Simulation summary

Ba2Sr(AsO4)2 in R-3m
functional: r2SCAN
first-order pressure coefficient of the electronic gap: 68.4 meV/GPa
calculated derivative of the band gap with respect to ln V: -5.49 eV
calculated direct-gap volume deformation potential a$_{V}$: -4.99 eV
bulk modulus under hydrostatic loading: 80.2 GPa

Fr$_{2}$TlScCl$_{6}$ in Fm-3m, No. 225
functional: HSE06
calculated band gap: 4.6 eV

CeAgH$_{2}$Br$_{8}$ in P-1, No. 2
functional: r²SCAN+rVV10
net magnetization: 0.0 μB/atom

TiPdAgAl in F-43m
functional: r2SCAN
Re ε$_{r}$ at 633 nm wavelength: 1.8
imaginary part of the dielectric constant at a wavelength of 633 nm: 14

ScTaPd$_{6}$ in P4/mmm, No. 123
functional: r2SCAN
Re ε$_{r}$ at 633 nm wavelength: 22
imaginary part of the dielectric constant at a wavelength of 633 nm: 39

C$_{11}$H$_{14}$Cl$_{3}$NO$_{6}$ in P2$_{1}$, No. 4
functional: r²SCAN+rVV10
minimum H–O interatomic distance: 0.98 Å
minimum C–H interatomic distance: 1.09 Å
minimum C–O interatomic distance: 1.21 Å
minimum C–N interatomic distance: 1.27 Å
nearest-neighbour spacing d(C–C): 1.51 Å
minimum C–Cl interatomic distance: 1.76 Å

In$_{2}$NpSbO$_{8}$ in Cmmm, No. 65
functional: r2SCAN
volume per atom: 13 Å³/atom

PaOBrCl in R3m
functional: r²SCAN+rVV10
net magnetization: 0.2 μB/atom

Cu3MnGa2Se6 in Fdd2
functional: r2SCAN
4p orbital population per Ga atom (occupied states): 1.7
4p orbital population per Se atom (occupied states): 4.7
occupied Se 4p band centre relative to E$_{F}$: -3.42 eV

Li$_{2}$MnZrS$_{4}$ in P2/m, No. 10
functional: r2SCAN
density of states effective mass for electrons: 0.98 m_e
conduction band effective density of states N$_{c}$ at room temperature: 2.4e+19 cm^-3
gap to the next-higher conduction band in the same spin channel: 0.56 eV
hole effective mass m$_{p}$*: 1.0 m_e
hole DOS effective mass: 1.9 m_e
N$_{V}$ (300 K): 6.4e+19 cm^-3

NbPdAu$_{2}$ in P4/mmm, No. 123
functional: r2SCAN
density of states at the Fermi level: 0.48 per eV per atom

Mg$_{3}$HfCo$_{8}$ in R3m, No. 160
functional: r2SCAN
net magnetization: 1.0 μB/atom